Calculated properties

Sr<sub>3</sub>La<sub>4</sub>O<sub>9</sub> in Cc, No. 9 by r²SCAN => largest electro-optic tensor element r<sub>ij</sub> 3.96 pm/V, maximum electro-optic figure of merit n³r 34.2 pm/V, maximum electro-optic figure of merit n³r/ε (ε along the field) 1.27 pm/V
ZnSiF<sub>6</sub> in R-3, No. 148 by r²SCAN => dω_max/dP 1.0 cm-1/GPa, Grüneisen parameter of the highest-frequency mode 0.05, γ<sub>min</sub> for phonon modes with ω ≥ 50 cm-1 0.05, bulk modulus 35 GPa
Mg4TeSe2S in P-4m2 by r2SCAN+rVV10 and r2SCAN => maximum squared thickness-shear coupling factor 4.2 %, maximum effective transverse piezoelectric coefficient e<sub>31</sub>,f 0.27 C/m2, maximum thin-film energy harvesting figure of merit 1.2 GPa
orthorhombic MnCoSi in Pnma, No. 62, Co 2p XPS peak, reference: CoTe2, in space group 164 by r²SCAN => XPS binding energy referenced to E<sub>F</sub> 778.50 eV, chemical shift of the core level 0.44 eV, initial-state shift 0.54 eV, final-state contribution to the core-level shift -0.10 eV
LaOS in Cmce, No. 64, temp. 600 K by r²SCAN => κ<sub>L</sub>,a 1.9 W/m-K, phonon thermal conductivity along b 3.6 W/m-K, lattice thermal conductivity along [001] 3.5 W/m-K
HgGeS in P3m1, No. 156 by HSE06 + SOC => relaxation-time-normalized electrical conductivity of the undoped crystal parallel to the a axis at 600 K 0.0026 ×10¹⁸ per Ω m s, relaxation-time-normalized electrical conductivity of the undoped crystal parallel to the a axis at 900 K 0.098 ×10¹⁸ per Ω m s, relaxation-time-normalized electrical conductivity of the undoped crystal parallel to the c axis at 600 K 0.0028 ×10¹⁸ per Ω m s, relaxation-time-normalized electrical conductivity of the undoped crystal parallel to the c axis at 900 K 0.094 ×10¹⁸ per Ω m s
Cr<sub>5</sub>O<sub>12</sub> in Pbcn, No. 60 by r2SCAN+U (remark: without LO-TO splitting) => ω<sub>max</sub>(Γ) 1102 1/cm
Ba<sub>2</sub>MgSnS<sub>5</sub> in Cmc2<sub>1</sub>, No. 36, temp. 300 K by r2SCAN+rVV10 => cubic anharmonicity of the forces at classical thermal amplitudes as a percentage of the harmonic term 20, 4ph percentage of the scattering rate of heat-carrying modes 14, percentage of lattice thermal conductivity from wave-like tunnelling 18